First-principles data

1. rutile GeO2 (space group P42/mnm), N on O's site next to interstitial H, charge +1, spin 1/2, about Cs symmetry, nucleus: Ge with 5 O at 1.87 to 1.89 Å and 1 N at 1.95 Å, 1.95 Å from the atom with the most spin: r2SCAN on HSE06 geometries C_Q(⁷³Ge) -14.2 MHz, spin-up minus spin-down electron count in the atom's Voronoi cell -0.009 electrons